First-principles data

When Ba3O2S (space group P-3m1) is calculated with PBEsol, the total (electronic + ionic) dielectric constant is 65. When 10H-silicon carbide (space group P3m1) (ε_biax = +1% in the (10-10) plane) is calculated with r²SCAN, the total (electronic + ionic) dielectric constant is 10. As measured, unstrained SiC (6H, P63mc) has a static permittivity of 9.66. We ran r²SCAN on Mg2CdSe3 (space group Cc) and found that its total (electronic + ionic) dielectric constant is 8. When BiTeF (space group P63mc) (-1% biaxial strain in the (0001) plane) is calculated with r²SCAN, the total (electronic + ionic) dielectric constant is 35.